r²SCAN gives Cs4AuAgAs2 in C2/m a volume of 37 Å³ per atom.

vdW-DF3-opt1 gives PdMoHf2 in P4/mmm, no. 123 a volume of 18 Å³ per atom.

GGA-PBEsol predicts that Mo2W2Si7Ge in I4mm, no. 107 (at 3 GPa) has a lowest optical phonon at the zone centre (negative if imaginary) of 154.7 cm⁻¹.

optB86b-vdW predicts that AlSc2N3 in I4/mmm, no. 139 (+2% biaxial strain in the (001) plane, other dimensions held) has a computed smallest direct gap of 0.462 eV.

PBEsol+D4 predicts that Li4Na2PSb in Pmm2, no. 25 (remark: doubtful: it relaxed to a cell whose proportions differ from the given one's by over 8%) has a mean electron effective mass of 0.30 electron masses.

GGA-PBEsol predicts that Ni2CoRu3 in Pmmm, no. 47 (on the lattice of Fe3CoNi2) has a lowest optical phonon at the zone centre (negative if imaginary) of 133.1 cm⁻¹.

GGA-PBEsol predicts that BaScAl in P4/nmm has a formation energy of -0.1 eV per atom.

r²SCAN predicts that CaO2 in C2/c, no. 15 (+3% uniaxial strain along [010]) has a longest distance from O to its first shell of neighbours of 1.490 Å and a mean transverse strain of -0.833 %.

HSE06 predicts that NiHfP in P-6m2, no. 187 (+1.2% biaxial strain in the (0001) plane) (remark: without LO-TO splitting) has a highest zone-center phonon frequency of 412 cm⁻¹.

HSE06 predicts that ZnAu2Cd3 in P4/mmm, no. 123 has a computed band gap of 0.0 eV.

GGA-PBEsol gives PbThK2SeS3 in Pm, no. 6 a static dielectric constant of 17.

r2SCAN+D3(BJ) predicts that In3GaGe4O14 in R-3m has a mean electronic relative permittivity of 4.295 and a long-wavelength refractive index (mean over directions) of 2.072.